- adatom on Fe(110), reaction Fe* + 2 HCl(g) + TMEDA(g) → FeCl2(TMEDA)(g) + H2(g) (TMEDA = tetramethylethylenediamine) at the added Fe atom (originally bonded to 4 Fe), 1.44 nm² surface cell: RPBE//r2SCAN+rVV10 (remark: not checked against measurements) overall reaction energy per atom removed -1.56 eV
- TiSi₂ (titanium silicide) (space group P6₂22), decohesion between adjacent (0001) planes, C40 phase, cleavage at an interlayer spacing of 2.19 Å, mixed Ti/Si termination on both faces: r2SCAN+rVV10 on r2SCAN geometries (remark: not checked against measurements) relaxed work of separation (both faces together, in the 1×1 cell) 4.21 J/m², rigid work of separation (both faces together, unrelaxed) 4.28 J/m², peak traction (in rigid separation, estimated at r2SCAN's peak opening) 32.8 GPa
- chlorine transfer to the surface (AlCl₃* → AlCl₂* + Cl*) on Al-terminated Al₃Ti(110) with an initial Al adatom density of 17.1 nm⁻², surface cell area 1.4 nm²: RPBE//rev-vdW-DF2 (remark: the surface itself rearranges) activation barrier from the adsorbed reactant 0.12 eV
- amorphous phase of In-Ga-Zn-O with 3:2:1 cation stoichiometry, O atom (bonded to 3 In and 1 Zn; 3.91 Å from the defect) at an O vacancy holding two H (charge +2; as one H on metal and a hydroxyl; the missing O was bonded to 1 In, 1 Ga and 1 Zn; nearest metals Zn at 1.9 Å, Ga at 1.9 Å, In at 2.3 Å, Ga at 3.3 Å and In at 3.7 Å): DFT (r2SCAN) (remark: such values missed their lab check; a learned potential made the glass; the sign means little, as η is near 1) quadrupole coupling C_Q of ¹⁷O 2.40 MHz, field-gradient asymmetry η 1
- hydroxylated α-Al₂O₃(0001) surface with 15.3 bridging OH groups per nm², band of the symmetric C-H stretch of CH2 bonded to C and Zn (one mode per cell) at the reacting site after the step O-SiMe3* + ZnEt2 → O-ZnEt* + SiMe3Et (earlier: SiMe3(NMe2) binds at O-H and loses NMe2 as HNMe2), cell area 1.4 nm²: rev-vdW-DF2 (remark: such values missed their lab check in r2SCAN+rVV10; the product may have lower forms) harmonic wavenumber 2928 cm-1
- amorphous phase of In-Ga-Zn-O with 3:1:1 cation stoichiometry, Zn atom (bonded to 4 O at 1.91 to 2.02 Å), quenched structure 6, no defects: HSE06 on r2SCAN geometries (remark: such values missed their lab check; a learned potential made the glass) quadrupole coupling C_Q of ⁶⁷Zn 16.0 MHz
- the gas-phase ligand exchange ZrHF3 + AlH3 → ZrH2F2 + AlH2F: collision-limit rate theory on PW6B95-D3(BJ)//ωB97X-D3(BJ) (remark: not checked against measurements; no saddle was found, and the real rate may be far lower; the pair may be trapped as a complex) log10 of an upper bound on the rate constant in cm³ molecule⁻¹ s⁻¹ (100 °C, high-pressure limit) -14.9, log10 of an upper bound on the rate constant in cm³ molecule⁻¹ s⁻¹ (200 °C, high-pressure limit) -13.5, log10 of an upper bound on the rate constant in cm³ molecule⁻¹ s⁻¹ (300 °C, high-pressure limit) -12.6, log10 of an upper bound on the rate constant in cm³ molecule⁻¹ s⁻¹ (400 °C, high-pressure limit) -12.0
- isolated Ag adatom on Ir(100): transition-state theory on r2SCAN+rVV10 (remark: this method missed its lab check on barriers) rate per path of hopping in the easiest direction (25 °C) 8600 s⁻¹, rate per path of hopping in the easiest direction (100 °C) 420000 s⁻¹, rate per path of hopping in the easiest direction (250 °C) 3.6e+07 s⁻¹, rate per path of hopping in the easiest direction (400 °C) 4.3e+08 s⁻¹
- monoclinic HfO2 (space group P21/c), interstitial W, in the growth that favours it most, with chemical potentials relative to the elements of 0 eV for W: r2SCAN with HSE06 band edges (remark: a lower state may be missing; not checked against measurements) formation energy with Fermi level at valence band top (charge -1) 12.59 eV, formation energy with Fermi level at valence band top (charge -2) 17.60 eV
- the reaction Hf(NH3)F3* → Hf(NH2)(HF)F2* on Hf/N-terminated HfN(100): rev-vdW-DF2 (remark: this method puts whole depositions too far uphill) reaction energy (each species adsorbed separately) 1.55 eV
- bare ZnS(110) (zinc-blende phase), etch step (*Cl)(*SH)2ZnCl → the surface without it + ZnCl2(g) (ZnCl2 leaving; once the site has reacted with 2 HCl), 1.22 nm² surface cell: HSE06-D3(BJ)//r2SCAN+rVV10 (remark: not checked against measurements; no saddle was found) activation barrier 1.32 eV
- the reaction C2H5* → C2H4* + H* on Al-terminated Al3Ta(110) precovered with 4.3 C2H5 per nm², 1.4 nm² cell: rev-vdW-DF2 (remark: this method missed its lab check on clean surfaces' barriers) activation barrier from the adsorbed reactant 1.12 eV, reverse activation barrier from the separately adsorbed products 0.74 eV
- ferroelectric o-phase (Pca21) ZrO₂ (001) layer between two grounded Mo (110) contacts, 10-cation-layer film, bcc-Mo strained to the film lattice, abrupt monodomain model, polarization referenced to the cubic fluorite phase: LDA on r2SCAN+rVV10 geometries (remark: the same calculation in r2SCAN+rVV10 missed its lab check; includes any change in the interface's bonding) change in the electron barrier on polarization switching (pointing away from the electrode minus toward it) 0.03 eV
- indium gallium oxide (amorphous, 1 In per 2 Ga), Ga atom (bonded to 4 O; 3.64 Å from the defect) at an O vacancy with two H 3.5 and 4.1 Å away (charge 0; as two H on metals; the missing O was bonded to 1 In and 2 Ga; the metals nearest to the vacant site are Ga at 2.0 Å, In at 2.0 Å, Ga at 2.3 Å, In at 3.0 Å and In at 3.5 Å): HSE06 on r2SCAN geometries (remark: such values missed their lab check; a learned potential made the glass) quadrupole coupling C_Q of ⁷¹Ga -20.1 MHz
- N dangling bond (backed by two Si) near the interface of Si3N4 on GaN(1-100), z = 3.4 Å into amorphous Si₃N₄, with z = 0 at interface 2: hybrid DFT (HSE06) (remark: one site in one model) net spin moment (charge state 0) 1 μB, length of the N atom's shortest bond, to Si (charge state 0) 1.765 Å, intrinsic atomic orbital (IAO) charge of the N atom (charge state 0) -0.81 e, largest Hirshfeld spin of one atom, on N (charge state 0) 0.71 μB
- indium zinc oxide (amorphous, 1 In per 2 Zn), Zn atom (bonded to 4 O; 2.37 Å from the defect) at interstitial H (charge -1; as a hydroxyl; nearest metals Zn at 2.4 Å, Zn at 2.4 Å, In at 2.6 Å, In at 2.7 Å and Zn at 2.7 Å): DFT (r2SCAN) (remark: such values missed their lab check; a learned potential made the glass; it may ionize in a larger cell; metals trap two of the electrons, and in HSE06 such forms are almost never as stable as charge +1; includes a lasting rearrangement of the glass) quadrupole coupling C_Q of ⁶⁷Zn 19.9 MHz, field-gradient asymmetry η 0.28